Calculated properties

crystal  symmetry  system  functional  remark  result
alpha-Al2O3  R-3c  C on O's site next to Si on Al's site, charge 0, C1 symmetry, atom: the defect's Si, with 1 C and 5 O as neighbours  r²SCAN  -  highest local vibrational mode (LVM) frequency with only this atom allowed to move 602 1/cm; Einstein wavenumber along the intermediate principal axis (all other atoms fixed) 463 1/cm; lowest principal Einstein frequency of the atom with the rest of the lattice held fixed 426 1/cm
α-quartz SiO2  P3221  tin dopant on a silicon site complexed with a sodium interstitial defect, charge 0, spin 1/2, about C1 symmetry, nucleus: O with 2 Si at 1.61 to 1.62 Å, 3.46 Å from the atom with the most spin  HSE06  -  isotropic hyperfine parameter a for ¹⁷O -14.0 MHz; axial component of the ¹⁷O hyperfine tensor, (A∥ − A_iso)/2 -1.73 MHz; e²qQ/h for ¹⁷O -5.43 MHz; η 0.22; Voronoi spin population of the atom 0.032 electrons; net s-electron spin within the atom's projector augmented-wave sphere 0.002 electrons
non-crystalline In–Ga–Zn oxide with [In]:[Ga]:[Zn] = 5:1:6  -  Zn atom (neighbours O at 1.97, 1.99 and 2.03 Å; H at 1.54 Å; nearest metal Zn at 2.97 Å; 1.54 Å from the defect) at an O vacancy with one H 2.6 Å away (charge -1; as H on metal; the missing O was bonded to 2 In and 2 Zn; the metals nearest to the vacant site are In at 1.6 Å, In at 1.9 Å, Zn at 2.6 Å, Zn at 2.7 Å and Zn at 2.9 Å)  HSE06 ΔSCF on r2SCAN geometries  not checked against measurements; a learned potential made the glass; it may ionize in a larger cell; metals trap two of the electrons, and in HSE06 such forms are almost never as stable as charge +1; without the cell's charged background, about 0.2 eV higher per unit of positive charge  Zn 2p BE shift vs. mean Zn BE of the defect-free film 0.09 eV
substitutional Pd replacing one N atom at a depth of 4.3 Å beneath the TiN(100) surface  -  -  rev-vdW-DF2  -  height h of Pd above the top atoms of the bare surface -4.18 Å; off-centre displacement of the palladium atom 0.12 Å; shortest Pd–Ti distance 2.33 Å; Bader charge of the palladium atom -1.02 e; maximum relaxation distance of any host atom 0.40 Å
non-crystalline Ga-Zn oxide of metal composition Ga:Zn = 2:1  -  O atom (bonded to 2 Ga and 1 Zn; 3.32 Å from the defect) at an O vacancy (charge +2; the missing O was bonded to 3 Ga; nearest metals Ga at 2.5 Å, Ga at 3.3 Å, Zn at 3.3 Å, Zn at 3.4 Å and Ga at 3.5 Å)  r²SCAN  not checked against measurements; a learned potential made the glass; includes a lasting rearrangement of the glass; without the cell's charged background, about 0.2 eV higher per unit of positive charge; with the core hole its sign may differ  initial-state ΔBE(O 1s) vs. the O mean in the defect-free film 0.25 eV; initial-state contribution to the O 1s binding energy shift, referenced to the same atom with no defect present 0.48 eV
reactant-side complex (gas-phase oxidative addition, RuH2(PF3)3 + SiH2Cl2 → RuH2(SiH2Cl)Cl(PF3)3)  -  multiplicity = 1  r2SCAN-D4//ωB97X-D3(BJ)  not checked against measurements  298 K enthalpy referenced to the isolated reactants -120.4 kJ mol⁻¹
IrF6* → IrF5* + F* on Ir(211) precovered with 3.7 B/nm²  -  periodic surface cell of 1.09 square nanometres  harmonic transition-state theory on rev-vdW-DF2  this method missed its lab check on clean surfaces' barriers; may be too fast, as any rise to the separated fragments isn't counted; further bonds break past the saddle  log10 k_fwd (s⁻¹) at 200 °C 12.2; log10 k_fwd (s⁻¹) at 300 °C 12.4; log10 k_fwd (s⁻¹) at 400 °C 12.6; log10 γ at 300 °C, γ = reaction probability per gas-surface collision 0.0
4H-SiC  P63mc  fluorine dopant on a carbon site complexed with a carbon-site vacancy, one C(h) and one C(k) site, total magnetic moment 1 μB in charge state +2 and 0 μB in charge state +1, metastable configuration for charge +2  HSE06  it has rearranged away from the named sites; such energies were too low in their lab check  vertical transition energy for radiative electron capture, initial charge state +2 1.85 eV; optical ionization energy (vertical) for electron detrapping from charge +1 3.06 eV; E_em for hole capture at q = +1 (vertical, if radiative) 0.08 eV; vertical valence-band-to-defect transition energy, initial charge +2 1.29 eV
hexagonal BN  -  aluminum dopant on a boron site complexed with an oxygen dopant on a nitrogen site, at the measured lattice, charge 0, spin 1/2, about Cs symmetry, nucleus: B with 3 N at 1.44 to 1.45 Å, 2.56 Å from the atom with the most spin, mean of 2 alike  HSE06  -  boron-11 quadrupole coupling constant (QCC) 3.64 MHz; η 0.13; Voronoi spin population of the atom 0.021 electrons; PAW-sphere p spin population of the atom 0.009 electrons
non-crystalline In–Ga–Zn oxide with [In]:[Ga]:[Zn] = 1:4:1  -  O atom (bonded to 1 In and 2 Ga; 2.99 Å from the defect) at interstitial H (charge +1; as a hydroxyl; nearest metals Ga at 2.4 Å, Ga at 2.4 Å, Ga at 2.8 Å, Zn at 3.0 Å and Ga at 3.1 Å)  r²SCAN  such values missed their lab check; a learned potential made the glass  ¹⁷O quadrupole coupling C_Q (eQV_zz/h) 5.79 MHz; quadrupole asymmetry parameter η 0.16
the gas-phase dissociative ionization e⁻ + B(NMe2) → B + NMe2⁺ (rearranged) + 2 e⁻  -  -  B2GP-PLYP-D3(BJ)//ωB97X-D3(BJ)  not checked against measurements  thermodynamic threshold energy at 0 K 10.87 eV
reaction SiH2SiH2* → 2 SiH2* on Ni-terminated δ-Ni2Si(100) (axes b < a < c) precovered with 13.4 Si per nm²  -  periodic surface cell of 1.05 square nanometres  rev-vdW-DF2  this method missed its lab check on clean surfaces' barriers; the surface itself rearranges; the barrier may be too high, as the path starts above the reactants' lowest state; the saddle has no imaginary mode on a rigid slab  barrier height from the adsorbed reactant to the transition state 0.93 eV
GaP  F-43m  recoiling Ga atom, bonded to 4 P, 144-atom cell at 0 K, kicked about 3° off [110], 38° from pointing at a bonded neighbour, on a line that passes 0.2 Å from the Ga atom 3.9 Å ahead, one trajectory after a recoil of 14.3 eV  r2SCAN molecular dynamics  -  potential energy relative to the perfect crystal at 59.74 fs 9.07 eV; potential energy relative to the perfect crystal at 88.52 fs 10.22 eV; potential energy relative to the perfect crystal at 131.21 fs 10.37 eV; potential energy relative to the perfect crystal at 195.5 fs 10.34 eV; potential energy relative to the perfect crystal at 289.42 fs 10.05 eV; potential energy relative to the perfect crystal at 435.51 fs 9.34 eV
bare Cu(100) surface  -  ordered monolayer of the alcohol C10H5F17O (R-OH → RO* + ½ H2, R = 1H,1H,2H,2H-perfluorodecyl), packing density 2.63 molecules/nm², 1 per supercell  rev-vdW-DF2  this kind of calculation missed its lab check; such tilts were far too large  tail tilt angle θ from the surface normal 52 deg
WO3 with an amorphous structure  -  reaction W-O + HF → W-F + H-O of one molecule with one W-O bond, at one 1.71 Å bond picked for a low transition state, with the attacked W bonded to 5 O, and the leaving O to 1 W  PBE0-D3(BJ) on r2SCAN+rVV10 geometries  a learned potential made the glass; its cells are open ones, with large voids; the attacked bond doesn't fully break  calculated Γ-point electronic gap of the cell in the reaction's final state 4.41 eV
C-type (bixbyite) In2O3(111) without adsorbates  -  C atom (bonded to 3 H and N; one of 4 alike) of intact adsorbed SiMe2(NMe2)2, at a coverage of 0.56/nm²  HSE06 ΔSCF on r2SCAN+rVV10 geometries  its lab check passed, but had no case like this  C 1s BE (vs. E_vac of the adsorbate-free surface, one-point calibration to experiment) 291.58 eV
short-circuited W(110)/Hf0.5Zr0.5O2(001)/W(110) capacitor with a polar Pca2_1 film  -  8 cation planes thick, ordered alloy, bcc W strained to fit the film, abrupt single-domain model, polarization counted from cubic fluorite, with 1/2 O added and 1/2 H added for each outermost cation at its top interface  PBEsol on r2SCAN+rVV10 geometries  not checked against measurements  difference in average electron barrier height of the two interfaces (polarization up minus down) -0.17 eV
H interstitial in an amorphous In-Hf mixed oxide (In:Hf = 5:1 by moles of metal)  -  -  HSE06  a learned potential made the glass; not checked against measurements; leaves out levels buried in the valence band; some of its traps are shallow in r2SCAN, and may ionise in a larger cell  site standard deviation of the occupied KS defect level for hydroxyl plus two trapped electrons at charge -1 0.33 eV
initially bare Au(100), after adsorbing 0.7 Cl per nm²  -  removal of one surface atom as AuCl(g), 1.34 nm² cell  rev-vdW-DF2//r2SCAN+rVV10  not checked against measurements; an upper bound  ΔE_removal at the most favorable site found, with any ligands drawn from the surface 3.45 eV
bare Ru(0001) surface  -  ordered monolayer of the phosphonic acid C18H39O3P (R-PO(OH)2 → RPO3H* + ½ H2, R = octadecyl), packing density 4.54 molecules/nm², 2 per supercell  optB88-vdW on rev-vdW-DF2 geometries  not checked against measurements; noisy by about 0.05 eV  bare-substrate work function 5.31 eV
Si dangling bond (backed by three O) near the interface of SiO2 on Si(001) under 1.5% biaxial compression  -  3.6 Å into the amorphous SiO2 from interface 2, total charge 0, reaction: Si• + H2 → Si-H + H  r²SCAN  one path at one site in one model; only H's modes are counted; the same calculation in HSE06 missed its lab check  ZPE(TS) − ZPE(initial state), H isotope -0.119 eV; ΔZPE of the forward barrier for D -0.084 eV; ΔZPE of the reverse barrier with hydrogen -0.060 eV; zero-point vibrational energy correction to the reverse activation barrier, deuterium isotope -0.043 eV; zero-point energy contribution to ΔE of reaction, with hydrogen -0.059 eV; ZPE correction to the reaction energy (D) -0.041 eV
unmodified (-111) face of monoclinic-phase ZrO2  -  ligand transfer O* + TiF4 → O-TiF3* + F*, which hands F to a top Zr atom (originally bonded to 6 O), in-plane supercell area: 1.33 nm2  transition-state theory on rev-vdW-DF2//r2SCAN+rVV10  not checked against measurements  log10 k (k in s⁻¹) at 150 °C, starting from the adsorbed state 10.8; log10 k (k in s⁻¹) at 250 °C, starting from the adsorbed state 11.4; log10 k (k in s⁻¹) at 350 °C, starting from the adsorbed state 11.7
Si–C cleavage reaction Si(OH)F2–CH3 + OH⁻ + N(CH3)4⁺ in water (cluster model of low-κ OSG)  -  explicit solvation by 3 extra waters, 1 molar etchant in preassociated form, associative channel  LC-ωPBE-D3(BJ)/SMD//B3LYP-D4  this method missed its lab check  largest free energy barrier at 25 °C measured from the reactants or any preceding minimum 144.9 kJ mol⁻¹; lg(k/s⁻¹) per bond from Eyring theory at 25 °C and c(preassociated etchant) = 1 mol/L -12.6
amorphous HfO2 on an amorphous In3GaZn2O8 substrate  -  model's 3 O atoms bonded to two Hf in the amorphous HfO2 in a stack  PBEsol on HSE06 geometries  atoms' shifts narrowly missed their lab check; one small model of the interface  site-averaged O 1s XPS binding energy shift from the mean peak position inside the amorphous HfO2 (initial-state approximation) -0.58 eV; minimum initial-state O 1s core-level shift relative to the mean line inside the amorphous HfO2 -0.73 eV; maximum initial-state O 1s binding energy minus the corresponding average inside the amorphous HfO2 -0.34 eV
amorphous HfO2 surface with 6.7 OH groups per nm²  -  band of the bend of OH bonded to two Hf (mixed with the antisymmetric Hf-O stretch of O bonded to two Hf; the 2nd highest in wavenumber of 4 such; 2 modes per cell) at the reacting site after the step O-H* + HfCl4 → O-HfCl3* + HCl, slab model with a cell area of 1.2 nm²  r2SCAN+rVV10  not checked against measurements; one small patch, and a learned potential made the glass; the product may have lower forms  infrared intensity per cell for polarization perpendicular to the surface 62 km/mol
SrO-terminated tetragonal SrTiO3(001), initially bare, with 5.0 O per nm² each replaced by 2 F  -  in-plane supercell area: 1.21 nm2  r2SCAN+rVV10  a rebuilt layer, which a real surface needn't reach  avg. Bader partial charge prior to modification, surface Sr binding 4 added F 1.61 e; mean QTAIM (Bader) atomic charge of surface Sr in the modified surface, 4 added F attached 1.68 e; average backbond length to O before the modification for surface Sr bound to 4 of the added F (intact backbonds only) 2.644 Å; post-modification average Sr–O back-bond distance (unbroken bonds) at surface Sr sites with 4 added F 2.724 Å
wurtzite ZnO  P63mc  copper dopant on a zinc site complexed with a lithium interstitial defect, charge +1, spin 1/2, about C1 symmetry, nucleus: O with 1 Cu at 1.89 Å and 3 Zn at 1.98 to 2.04 Å, 1.89 Å from the atom with the most spin  r2SCAN on HSE06 geometries  -  e²qQ/h for ¹⁷O -1.81 MHz; Voronoi spin population of the atom 0.097 electrons
Nb substituting for Hf near the a-HfO2/a-SiO2 interface  -  a-HfO2 side, 0.2 Å from interface 2, site with 7 O nearest neighbors  TASK  one site in one model; a metastable level in HSE06; includes a wider rearrangement of the stack; not converged with the cell's size; the same calculation in HSE06 missed its lab check  (-2/-3) charge transition level above the VBM of amorphous HfO2 3.07 eV
amorphous Ga-Zn oxide (Ga:Zn = 5:1)  -  Ga atom (neighbours O at 1.86, 1.87, 1.89 and 1.94 Å; nearest metal Ga at 2.86 Å; 1.79 Å from the defect) at an O vacancy with one H 2.9 Å away (charge 0; as H on metal; the missing O was bonded to 3 Ga; the metals nearest to the vacant site are Ga at 1.7 Å, Ga at 1.8 Å, Ga at 2.2 Å, Ga at 3.4 Å and Ga at 3.4 Å)  HSE06 on r2SCAN geometries  a learned potential made the glass; this form is never the stable one in HSE06  s-channel spin population in the atom's projector augmented-wave sphere 0.014 electrons; atomic p spin population (PAW sphere) 0.031 electrons; d contribution to the atomic spin moment inside the PAW sphere 0.021 electrons
clean (110)-oriented InP surface  -  surface In atom (bonded to 3 P, and to I of the adsorbate; 0.2 Å below the adsorbate-free surface's top heavy atom; one of 2 alike) beside reacted SiH2I2 (split into H2ISi (on In and P) and I (on In)), at a coverage of 0.68/nm²  PBEsol ΔSCF on r2SCAN+rVV10 geometries  its lab check passed, but had no case like this; its calibration, in a metal, may not carry over; other products may be lower  In 3d5/2 BE (vs. E_vac of the adsorbate-free surface, one-point calibration to experiment) 449.25 eV
chlorine-assisted abstraction NH3* + Cl* → NH2* + HCl* on Mo(321) precovered with 7.2 Cl per nm²  -  periodic surface cell of 1.11 square nanometres  harmonic transition-state theory on r2SCAN+rVV10//rev-vdW-DF2  the same calculation in rev-vdW-DF2 missed its lab check on clean surfaces' barriers; the barrier may be too high, as the path starts above the reactants' lowest state; the layer rearranges into a higher form than its reference, and a lower one may exist  common logarithm of the rate constant of the forward reaction in s⁻¹ per site, at 200 °C and unit coverages -7.9; common logarithm of the rate constant of the forward reaction in s⁻¹ per site, at 300 °C and unit coverages -4.3; common logarithm of the rate constant of the forward reaction in s⁻¹ per site, at 400 °C and unit coverages -1.8; log10 of the backward rate constant in site⁻¹ s⁻¹ at 300 °C and unit coverages 6.1
non-crystalline In–Ga–Zn oxide with [In]:[Ga]:[Zn] = 3:2:1  -  In atom (bonded to 5 O at 2.04 to 2.33 Å), defect-free quenched configuration #8  HSE06 on r2SCAN geometries  such values missed their lab check, which had only other elements; a learned potential made the glass  nuclear quadrupole interaction constant C_Q(¹¹⁵In) -344 MHz